Computed values

compound  space group  method  result
hexagonal Pt3N  P6322, #182  PBEsol  average volume per atom 13 A^3/atom
monoclinic TiMoSe2Te2  Pm, #6  r2SCAN+rVV10  near-Fermi-level density of states (DOS, window half-width ≈ 0.4 eV) 0.585 states/eV per atom